Simulation summary

half-Heusler ZrNiSn (No. 216)
functional: DFT-r2SCAN
avg. on-site spring constant k of Zr: 179 N/m
avg. on-site spring constant k of Ni: 145 N/m
avg. on-site spring constant k of Sn: 171 N/m

hexagonal CaZn2 (No. 194)
functional: DFT-r2SCAN
remark: without LO-TO splitting
maximum zone-center phonon frequency (no LO-TO splitting): 211 cm-1

monoclinic La2AgPtO6 (No. 12)
functional: r²SCAN and HSE06
frequency of the strongest IR mode: 491 cm-1
IR intensity of the most intense mode: 1110 km/mol
total infrared intensity: 6709 km/mol
ω_LO,max: 642 cm-1

BaCu2Se2 (I4/mmm)
functional: DFT-r2SCAN
formation energy relative to the convex hull: 28 meV per atom
cohesive energy: 4.00 eV/atom
crystal density: 6.52 g/cm³

orthorhombic RbCdCl3 (No. 62), at 300 kelvin
functional: r²SCAN+rVV10
50% quantile of the κ_L-weighted phonon frequency distribution: 30 cm-1
90% quantile of the κ_L-weighted phonon frequency distribution: 84 cm-1

rhombohedral Li3VO4·6H2O (No. 146), free holes
functional: r²SCAN + spin-orbit coupling
remark: The holes are so heavy that they may hop rather than move in bands, which the calculation assumes
absolute Seebeck coefficient S(T = 600 K) at doping level N = 1e+18 cm⁻³: 874 μV K⁻¹
absolute Seebeck coefficient S(T = 600 K) at doping level N = 1e+19 cm⁻³: 676 μV K⁻¹
absolute Seebeck coefficient S(T = 600 K) at doping level N = 1e+20 cm⁻³: 478 μV K⁻¹
absolute Seebeck coefficient S(T = 600 K) at doping level N = 1e+21 cm⁻³: 277 μV K⁻¹

orthorhombic SnTe (No. 62)
functional: r²SCAN + spin-orbit coupling
remark: The undoped crystal's own electrons and holes change the coefficient by 10 μV/K or more up to 10¹⁸ per cm³ at 300 K, up to 10¹⁹ at 600 K and up to 10²⁰ at 900 K, and the second set's often at heavier doping and lower temperature too. Those values, of which some even have their sign reversed, hang on the gap, and on giving electrons and holes the same relaxation time. r2SCAN usually makes a gap too narrow. HSE06 gives these bands a gap of 0.37 eV
undoped conductivity σ along lattice vector c divided by scattering time τ at 300 K: 0.024 ×10¹⁸ per Ω m s
undoped conductivity σ along lattice vector c divided by scattering time τ at 600 K: 0.49 ×10¹⁸ per Ω m s
undoped conductivity σ along lattice vector c divided by scattering time τ at 900 K: 1.6 ×10¹⁸ per Ω m s

trigonal Na3MoCl6 (No. 163)
functional: r²SCAN+U+rVV10
maximum phonon wavenumber: 325 cm-1
average phonon frequency ⟨ω⟩: 166 cm-1
θ_D (from mean phonon frequency): 318 K
maximum phonon gap width Δω_max: 34 cm-1
ZPVE: 30.8 meV per atom
heat capacity per unit mass at constant volume and 298 K: 0.620 J g⁻¹ K⁻¹

triclinic BaRh2(P2O7)2 (No. 2)
functional: DFT-r2SCAN
V/N: 13.2 Å3/atom

orthorhombic K2ReF8 (No. 62)
functional: DFT-r2SCAN
remark: without LO-TO splitting
maximum zone-center phonon frequency (no LO-TO splitting): 649 cm-1

orthorhombic GeP2 (No. 55)
functional: r²SCAN+rVV10
square root of the per-axis mean-square displacement (MSD) of Ge at 0 K: 0.042 Å
square root of the per-axis mean-square displacement (MSD) of P at 0 K: 0.051 Å

tetragonal AgBiOS (No. 129), free holes
functional: HSE06 + spin-orbit coupling
absolute Seebeck coefficient S(T = 300 K) at doping level N = 1e+18 cm⁻³: 572 μV K⁻¹
absolute Seebeck coefficient S(T = 300 K) at doping level N = 1e+19 cm⁻³: 375 μV K⁻¹
absolute Seebeck coefficient S(T = 300 K) at doping level N = 1e+20 cm⁻³: 189 μV K⁻¹
absolute Seebeck coefficient S(T = 300 K) at doping level N = 1e+21 cm⁻³: 65 μV K⁻¹